Computed values

[r2SCAN+rVV10] C21H10BrClMnNO4 [P-1]: energy above the convex hull = 313 meV/atom, atomisation energy per atom = 5.50 eV atom⁻¹, density ρ = 1.83 g cm⁻³
[r2SCAN+rVV10] Br6Ca3Cl2Pb [C2/m]: mean Bader charge on calcium atoms = 1.59 e, mean Bader charge on lead atoms = 1.19 e, mean Bader charge on bromine atoms = -0.72 e, mean Bader charge on chlorine atoms = -0.82 e